## ZnAs2O4 (P21/c)
r2SCAN+rVV10 results
shear modulus: 22 GPa
Young's modulus: 56 GPa